When an As dangling bond (backed by one As, one Ga and one In) with added F near the interface of Al2O3 on As-terminated In0.5Ga0.5As(001) (interface 2: In0.5Ga0.5As(001)/Al2O3, lower In0.5Ga0.5As face, As termination, 1.3 Å into In0.5Ga0.5As) is calculated with TASK (remark: one site in one model; one charge is only metastable; a lower structure may be missing; the passivant doesn't stay bonded at the defect; the defect moves or rebonds away from this site; a nearby site is lower; a lower state of another sort isn't counted; the same calculation in HSE06 missed its lab check), the thermodynamic charge-state transition energy (0/-1) from the valence band top of In0.5Ga0.5As is -0.57 eV.